First-principles data

When beta-hafnium molybdate ((001) biaxial strain, ε = +2%) is calculated with DFT (PBEsol), the strain energy is 5.920 meV atom⁻¹ and the average in-plane stress (tensile positive) is 3.547 GPa.
We ran DFT (PBEsol) on Ga2Al4N5P in P3m1 and found that its DOS within ~0.4 eV of EF is 0.074 states/eV per atom, its shear modulus (VRH average) is 81.17 GPa, its isotropic Young's modulus in the Voigt–Reuss–Hill (VRH) scheme is 208.8 GPa, its c11 is 272.0 GPa, its c12 is 109.5 GPa and its c13 is 97.93 GPa.